DFT results

- antiferrodistortive STO, vacancy–H defect pair (V_Sr–Hᵢ), charge 0, spin 1/2, about C1 symmetry, nucleus: Sr with 12 O at 2.56 to 2.93 Å, 2.93 Å from the atom with the most spin: PBEsol on HSE06 geometries (remark: this charge is never the stable one; some of the distortion may be the host's own; the isotropic part lacks core polarization) isotropic ⁸⁷Sr hyperfine coupling constant 2.38 MHz, b(⁸⁷Sr) (hyperfine convention A∥ = a + 2b) -0.06 MHz